crystal  system  theory  remark  minimum O–Hf bond length [Å]  max. O-Hf bond distance [Å]  O(surface)-Si(adsorbate) bond distance [Å]
amorphous HfO₂ surface at a coverage of 6.7 OH per nm²  surface O atom (bonded to 2 Hf, and to Si of the adsorbate; 1.3 Å below the adsorbate-free surface's top heavy atom) beside reacted SiH2 (turned into H3OSi (with OH from the slab, on O)), coverage 0.84 per nm²  r²SCAN+rVV10  one small patch, and a learned potential made the glass; other products may be lower  2.11  2.26  1.66